formula; case; theory; remark; result
bare, siloxane-bridged (0001) surface of α-quartz SiO₂; reaction AlMe3 → AlMe2* + Me* (dissociative adsorption), periodic cell with a 1.44 nm² cross section; RPBE//r2SCAN+rVV10; not checked against measurements; E_ads before reaction (negative = bound) 0.34 eV
Ge(001)-(2×1) with all other surface sites capped by H; reaction GeH3SiH3(g) → GeH2SiH3* + H* (dissociative adsorption) at the two atoms of one dimer (bare Ge and bare Ge), 2.56 nm² slab cell; HSE06-D3(BJ)//r2SCAN+rVV10; not checked against measurements; "reactant adsorption energy (negative if bound) -0.72 eV; E_rxn (product vs. separated reactants) -2.18 eV"